Task: estimate the r²SCAN result for a Ga atom (bonded to 4 O; 2.72 Å from the defect) at an O vacancy (charge +2; the missing O was bonded to 3 Ga; nearest metals Ga at 1.7 Å, Ga at 2.1 Å, Ga at 2.7 Å, Ga at 2.7 Å and In at 3.3 Å) in a-InGaZnO₄ cooled at a rate of 3 × 10¹² K/s (remark: such values missed their lab check; a learned potential made the glass; includes a lasting rearrangement of the glass).
Answer: ⁷¹Ga C_Q -11.0 MHz and EFG asymmetry parameter η 0.89